Computed values

We ran r2SCAN+SOC on YRhPt (Imma, orthorhombic) and found that its volume is 18.1 Å³ per atom.
When beta-elemental tin (-2% biaxial strain in the (110) plane) is calculated with HSE06 hybrid DFT, the lowest optical phonon at the zone centre (negative if imaginary) is 46.52 cm⁻¹.
We ran r2SCAN+SOC on CaLi4P2 (R-3m, rhombohedral) and found that its calculated band gap is 1.46 eV.
When AgSn2 (I4/mcm) is calculated with DFT (PBEsol), the density of states within about 0.2 eV of the Fermi level is 0.404 states/eV per atom, the Drude plasma energy (mean over directions) is 7.174 eV, the Drude plasma energy (in the basal plane) is 7.098 eV, the Drude plasma energy (along c) is 7.324 eV, the resistivity times mean free path, ρλ (mean over directions) is 10.39 10⁻¹⁶ Ω m² and the resistivity times mean free path, ρλ (in the basal plane) is 10.54 10⁻¹⁶ Ω m².
When RhAlBr6 (C2) is calculated with N12, the calculated band gap is 1.62 eV.
We ran DFT-LDA on TeS (P1, triclinic) (-3% biaxial strain in the (001) plane, other dimensions held) and found that its calculated smallest direct gap is 0.548 eV.
When CdIn2GeSb4 (I-42m, tetragonal) is calculated with HSE06 hybrid DFT, the energy of formation is -0.12 eV per atom.
When CaGaTaO5 (C2/c, monoclinic) is calculated with DFT (PBEsol), the mean electron mass is 0.72 electron masses.
When VW3 (P4/mmm, tetragonal) is calculated with DFT (PBEsol), the lowest optical phonon at the zone centre (negative if imaginary) is 154.5 cm⁻¹, the resistivity from phonons at 300 K (in the basal plane) is 4.161 μΩ cm, the resistivity from phonons at 300 K (along c) is 4.141 μΩ cm, the electron-phonon coupling constant λ is 0.173 and the electrons' mean free path at 300 K is 24.91 nm.
When Mo2TiTe6 (R-3, rhombohedral) (on the lattice of Hf2TiTe6) is calculated with rVV10, the net moment is 0.41 μB per atom.
When Eu2FeH6 (Fm-3m, cubic) (+1% biaxial strain in the (001) plane) is calculated with r2SCAN meta-GGA, the volume is 10.8 Å³ per atom.
We ran TPSS on Sr2AuSb (Amm2, orthorhombic) and found that its energy relative to the Fm-3m structure is 55.52 meV/atom.
We ran DFT (PBEsol) on NiCo2Pd (P4mm, tetragonal) and found that its bulk modulus is 225 GPa.
We ran DFT (PBEsol) on LiLaNCl (R3m, rhombohedral) (remark: without LO-TO splitting) and found that its top optical phonon is 594 cm⁻¹.
When TaSi (Pnma, orthorhombic) is calculated with optB88-vdW (remark: doubtful: it includes the strain energy of another functional's geometry), the energy of formation is -0.27 eV per atom.
We ran MACE-MPA-0 (machine-learned potential) on Mg2CdZnO4 (R-3m, rhombohedral) (+2% uniaxial strain along [0001]) and found that its volume is 10.8 Å³ per atom.
When Ba2ZrSnO6 (P4/mmm) is calculated with MS0, the volume is 14.5 Å³ per atom.
We ran r2SCAN+SOC on Rb3K2AgBi2 (R-3m) and found that its volume is 41.4 Å³ per atom.
We ran MACE-MPA-0 (machine-learned potential) on Mg2Y6Ga3Si (I4mm, tetragonal) (-1.6% biaxial strain in the (001) plane) and found that its energy relative to the unstrained cell is 1.422 meV/atom and its mean in-plane stress, positive in tension is -0.499 GPa.
We ran PET-OMAD-S (machine-learned potential) on MgCdZnSe3 (P6_3mc, hexagonal) and found that its volume is 25.5 Å³ per atom.
When Zn4SeS2Te (Cm, monoclinic) (+1.2% uniaxial strain along [100]) is calculated with DFT (PBEsol), the energy relative to the unstrained cell is 0.772 meV/atom and the uniaxial stress, positive in tension is 0.935 GPa.
We ran MACE-MPA-0 (machine-learned potential) on SnGe4Si (Imm2) and found that its volume is 24.5 Å³ per atom.
We ran MACE-MPA-0 (machine-learned potential) on Sc2PdAl3 (R-3m, rhombohedral) and found that its energy of formation is -0.71 eV per atom.
When Zr4AlAsN2 (P-6m2, hexagonal) is calculated with r2SCAN meta-GGA, the energy of formation is -1.35 eV per atom.